DFT results

HISS gives self-trapped holes (a peroxide at charge +2) in amorphous In-Ga oxide (In:Ga = 3:1) (on atoms within a few Å of an O site at the top of the valence band, originally bonded to In at 2.03 Å, In at 2.05 Å, In at 2.21 Å) (remark: a learned potential made the glass; not checked against measurements, and a related check on crystals missed; a single hole may be bound too weakly; one site in one model; a lower form of another sort isn't counted) a correlation energy U including structural relaxation of -1.15 eV. ωB97M-V//ωB97X-D3(BJ) predicts that the unimolecular decomposition of SnCl2Br(g) to SnClBr(g) and Cl(g) (remark: not checked against measurements) has a bond dissociation energy (BDE) at 0 K of 1.91 eV. DD-r2SCAN gives interstitial Si in diamond cubic Si in Fd-3m (in its lowest form at each charge) a relaxation volume ΔV_rel of the -1 charge state, Fermi energy at the valence band edge of 11.0 Å^3, a relaxation volume in charge state -1 with the Fermi level at the conduction band minimum of 13.7 Å^3, a lowest (most negative or least positive) strain derivative of the formation energy among defect orientations, (001) biaxial tension, charge state -1, Fermi level at the valence band maximum of -100 meV/%, a largest (most positive) strain derivative of the formation energy among defect orientations, (001) biaxial tension, charge state -1, Fermi level at the valence band maximum of -57 meV/%, a strain derivative of the defect formation energy for uniaxial stress along [110] (tensile strain positive), charge state -1, EF at the VBM, minimum over defect orientations of -88 meV/% and an upper limit over orientations of the formation energy vs. tensile strain slope, uniaxial stress along [110], charge -1, Fermi energy at the valence band edge of 35 meV/%. r2SCAN on r2SCAN+rVV10 geometries gives a surface In atom (bonded to 5 O; 1.3 Å below the surface's top heavy atom; one of 3 alike) of hydroxyl-terminated bixbyite In2O3(111) with 3.4 bridging OH groups per square nanometer a ground-state partial charge on In from Bader analysis of 1.88 e and a Bader charge on In in the core-hole state, including the charge of the hole of 2.29 e.